{"formula": "monoclinic Ga2O3", "case": "F–Fe complex (F_O–Fe_Ga), charge 0, spin 2, on the O site with 3 Ga at a mean 1.91 Å and the Ga site with 6 O at a mean 2.00 Å, about C1 symmetry, nucleus: Ga with 4 O at 1.81 to 1.86 Å, 3.37 Å from the atom with the most spin", "xc": "DD-PBE0 on HSE06 geometries", "⁶⁹Ga nuclear quadrupole coupling eQV_zz/h [MHz]": 17.6, "site spin magnetisation (Voronoi-cell integration) [electrons]": 0.005}
{"formula": "wurtzite GaN", "case": "Cd–Li complex (Cd_Ga–Li_i), charge +1, spin 1/2, about Cs symmetry, nucleus: Ga with 4 N at 1.92 to 2.00 Å and 1 Li at 2.41 Å, 5.25 Å from the atom with the most spin, mean of 2 alike", "xc": "DD-PBE0 on HSE06 geometries", "⁶⁹Ga nuclear quadrupole coupling eQV_zz/h [MHz]": 16.7, "site spin magnetisation (Voronoi-cell integration) [electrons]": 0.002}